{"compound": "cadmium silicon phosphide", "space_group": "I-42d, No. 122", "method": "QSGW with the vertex", "vertex-corrected QSGW band gap [eV]": 2.25, "Eg^dir (QSGW + vertex) [eV]": 2.25, "measured": "band gap 2.21 eV (chalcopyrite), smallest direct gap 2.71 eV (chalcopyrite, 90 K, thermoreflectance)"}
{"compound": "Ca5Pd2", "space_group": "C2/c, No. 15", "method": "DFT-r2SCAN", "bulk modulus B [GPa]": 32}
{"compound": "cubic perovskite cesium calcium fluoride", "space_group": "Pm-3m, No. 221", "method": "r²SCAN+rVV10", "formation enthalpy [eV/atom]": -3.79}
{"compound": "Ca4HfN4", "space_group": "P-1, No. 2", "method": "DFT-HSE06", "average volume per atom [A^3/atom]": 16.8}